Calculated properties

We ran ωB97X-D3(BJ) on gaseous ZnH(CF3) (name: hydrido(trifluoromethyl)zinc) and found that its charge on the Zn atom from Hirshfeld population analysis (HPA) is 0.48 e, its charge on the H atom from Hirshfeld population analysis (HPA) is -0.15 e and its Hirshfeld charge of the trifluoromethyl group is -0.33 e.
When gaseous ZnCl(acac)⁺ (doublet, cation of: (acetylacetonato)chlorozinc) is calculated with ωB97X-D3(BJ), the charge on the Zn atom from Hirshfeld population analysis (HPA) is 0.62 e, the charge on the Cl atom from Hirshfeld population analysis (HPA) is -0.24 e, the q_Hirshfeld(acac) is 0.61 e, the integrated spin density on the Zn atom (Hirshfeld partitioning) is 0.01, the integrated spin density on the Cl atom (Hirshfeld partitioning) is 0.00 and the Hirshfeld spin population on the acetylacetonato ligand is 0.99.
We ran ωB97X-D3(BJ) on gaseous ZnH(SH)⁻ (doublet, anion of: hydrido(sulfanyl)zinc) and found that its charge on the Zn atom from Hirshfeld population analysis (HPA) is -0.22 e, its net Hirshfeld charge on the single-atom hydrogen ligand of the central zinc is -0.26 e, its Hirshfeld charge on the SH ligand is -0.52 e, its integrated spin density on the Zn atom (Hirshfeld partitioning) is 0.79, its Hirshfeld spin population on the terminal H atom bonded to the central Zn is 0.10 and its Hirshfeld spin population on the sulfanyl ligand is 0.12.
When gaseous ZnMeI⁺ (doublet, cation of: iodo(methyl)zinc) is calculated with ωB97X-D3(BJ), the charge on the Zn atom from Hirshfeld population analysis (HPA) is 0.59 e, the Hirshfeld partial charge on the methyl (Me) ligand is -0.04 e, the charge on the I atom from Hirshfeld population analysis (HPA) is 0.45 e, the integrated spin density on the Zn atom (Hirshfeld partitioning) is 0.03, the Hirshfeld spin population ρ_s(CH₃) is 0.00 and the integrated spin density on the I atom (Hirshfeld partitioning) is 0.98.
We ran ωB97X-D3(BJ) on gaseous ZnEtCl⁺ (doublet, cation of: chloro(ethyl)zinc) and found that its charge on the Zn atom from Hirshfeld population analysis (HPA) is 0.73 e, its charge on the ethyl moiety from Hirshfeld population analysis is 0.43 e, its charge on the Cl atom from Hirshfeld population analysis (HPA) is -0.15 e, its integrated spin density on the Zn atom (Hirshfeld partitioning) is 0.20, its Hirshfeld spin pop. on Et is 0.74 and its integrated spin density on the Cl atom (Hirshfeld partitioning) is 0.06.
We ran ωB97X-D3(BJ) on gaseous ZnMe(NEtMe) (name: (ethylmethylamido)(methyl)zinc) and found that its charge on the Zn atom from Hirshfeld population analysis (HPA) is 0.49 e, its Hirshfeld partial charge on the methyl (Me) ligand is -0.22 e and its Hirshfeld charge on the NEtMe ligand is -0.27 e.
We ran ωB97X-D3(BJ) on gaseous Zn(EtCp)⁻ (singlet, in loosely held pieces, anion of: (ethylcyclopentadienyl)zinc) and found that its charge on the Zn atom from Hirshfeld population analysis (HPA) is -0.18 e.
We ran ωB97X-D3(BJ) on gaseous ZnEt(vinyl) (name: ethyl(vinyl)zinc) and found that its charge on the Zn atom from Hirshfeld population analysis (HPA) is 0.48 e, its charge on the ethyl moiety from Hirshfeld population analysis is -0.23 e and its Hirshfeld charge on the vinyl group is -0.26 e.
When gaseous ZnHMe (name: hydrido(methyl)zinc) is calculated with ωB97X-D3(BJ), the charge on the Zn atom from Hirshfeld population analysis (HPA) is 0.42 e, the net Hirshfeld charge on the single-atom hydrogen ligand of the central zinc is -0.18 e and the Hirshfeld partial charge on the methyl (Me) ligand is -0.24 e.
When gaseous Zn(EtCp)2⁺ (doublet, cation of: bis(ethylcyclopentadienyl)zinc) is calculated with ωB97X-D3(BJ), the charge on the Zn atom from Hirshfeld population analysis (HPA) is 0.51 e, the least positive Hirshfeld charge on one ethylcyclopentadienyl ligand is -0.01 e, the most positive Hirshfeld charge on one ethylcyclopentadienyl ligand is 0.49 e, the integrated spin density on the Zn atom (Hirshfeld partitioning) is 0.01, the lowest Hirshfeld spin population on one ethylcyclopentadienyl ligand is 0.03 and the highest Hirshfeld spin population on one ethylcyclopentadienyl ligand is 0.97.
When gaseous ZnMe(nBu) (name: butyl(methyl)zinc) is calculated with ωB97X-D3(BJ), the charge on the Zn atom from Hirshfeld population analysis (HPA) is 0.47 e, the Hirshfeld partial charge on the methyl (Me) ligand is -0.24 e and the Hirshfeld charge on the butyl ligand is -0.23 e.
We ran ωB97X-D3(BJ) on gaseous ZnMe(NC4H8) (name: methyl(pyrrolidino)zinc) and found that its charge on the Zn atom from Hirshfeld population analysis (HPA) is 0.50 e, its Hirshfeld partial charge on the methyl (Me) ligand is -0.22 e and its Hirshfeld charge on the pyrrolidino ligand is -0.29 e.
We ran ωB97X-D3(BJ) on gaseous Zn(NHtBu)2⁻ (doublet, anion of: bis(tert-butylamido)zinc) (remark: the ion is at best metastable) and found that its charge on the Zn atom from Hirshfeld population analysis (HPA) is 0.08 e, its least positive Hirshfeld charge on one tert-butylamido ligand is -0.55 e, its most positive Hirshfeld charge on one tert-butylamido ligand is -0.53 e, its integrated spin density on the Zn atom (Hirshfeld partitioning) is 0.69, its lowest Hirshfeld spin population on one tert-butylamido ligand is 0.11 and its highest Hirshfeld spin population on one tert-butylamido ligand is 0.19.
We ran ωB97X-D3(BJ) on gaseous Zn(NMe2)⁻ (singlet, anion of: (dimethylamido)zinc) and found that its charge on the Zn atom from Hirshfeld population analysis (HPA) is -0.38 e and its net Hirshfeld charge on the dimethylamide ligand is -0.62 e.
We ran ωB97X-D3(BJ) on gaseous ZnEtI (name: ethyliodozinc) and found that its charge on the Zn atom from Hirshfeld population analysis (HPA) is 0.46 e, its charge on the ethyl moiety from Hirshfeld population analysis is -0.19 e and its charge on the I atom from Hirshfeld population analysis (HPA) is -0.27 e.
When gaseous ZnCl(StBu)⁺ (doublet, cation of: (tert-butanethiolato)chlorozinc) is calculated with ωB97X-D3(BJ), the charge on the Zn atom from Hirshfeld population analysis (HPA) is 0.59 e, the charge on the Cl atom from Hirshfeld population analysis (HPA) is -0.20 e, the Hirshfeld charge on the tert-butanethiolato ligand is 0.60 e, the integrated spin density on the Zn atom (Hirshfeld partitioning) is 0.03, the integrated spin density on the Cl atom (Hirshfeld partitioning) is 0.00 and the Hirshfeld spin population on the tert-butanethiolato ligand is 0.96.
When gaseous ZnHI⁻ (doublet, anion of: hydridoiodozinc) is calculated with ωB97X-D3(BJ), the charge on the Zn atom from Hirshfeld population analysis (HPA) is -0.17 e, the charge on the H atom from Hirshfeld population analysis (HPA) is -0.25 e, the charge on the I atom from Hirshfeld population analysis (HPA) is -0.58 e, the integrated spin density on the Zn atom (Hirshfeld partitioning) is 0.77, the integrated spin density on the H atom (Hirshfeld partitioning) is 0.12 and the integrated spin density on the I atom (Hirshfeld partitioning) is 0.11.
When gaseous ZnMe(SMe)⁻ (doublet, anion of: (methanethiolato)(methyl)zinc) is calculated with ωB97X-D3(BJ) (remark: the ion is at best metastable), the charge on the Zn atom from Hirshfeld population analysis (HPA) is -0.06 e, the Hirshfeld partial charge on the methyl (Me) ligand is -0.42 e, the Hirshfeld charge on the methanethiolato ligand is -0.52 e, the integrated spin density on the Zn atom (Hirshfeld partitioning) is 0.76, the Hirshfeld spin population ρ_s(CH₃) is 0.15 and the Hirshfeld spin population on the methanethiolato ligand is 0.10.